DFT results

Task: estimate the optB88-vdW//rev-vdW-DF2 result for the reaction CH4* → CH3* + H* on Si-terminated MnP-type RhSi(011) (axes b < a < c) precovered with 8.8 CH3 per nm² (cell cross-section 1.58 nm^2) (remark: the same calculation in rev-vdW-DF2 missed its lab check on clean surfaces' barriers; the layer rearranges into a lower form than its reference; the layer has a lower arrangement that the search missed; the barrier may be too high, as the path starts above the reactants' lowest state; counts from the reactant's rearranged layer; the top may be too high, as its layer is in a higher form than the reactant's; the search may have missed a lower arrangement of the layer; the barrier may be too low, as DFT didn't follow the whole path).
Answer: Ea from the adsorbed reactant 2.07 eV

Q: What does PBEsol give for the band of the symmetric C-H stretch of CH3 bonded to Si (3 modes per cell) at the reacting site before the step O-SiMe3* + SiH(NMe2)3 → O-SiH(NMe2)2* + SiMe3(NMe2) (earlier: SiMe3(NMe2) binds at O-H and loses NMe2 as HNMe2) on Q³ α-cristobalite SiO₂(101) surface (4.9 SiOH nm⁻²) (supercell cross-section 1.6 nm²) (remark: not checked against measurements)?
A: The absolute IR intensity A per cell (E-field perpendicular to the surface) is 1.6 km/mol.